Simulation summary

In$_5$Sb (space group Cmmm); r²SCAN; In–In nearest-neighbor distance: 3.05 Å; d$_{NN}$(In–Sb): 3.05 Å
Li$_2$CuSbS$_4$ (space group I-42m); r²SCAN; d$_{NN}$(Cu–S): 2.32 Å; d$_{NN}$(Sb–S): 2.38 Å; d$_{NN}$(Li–S): 2.41 Å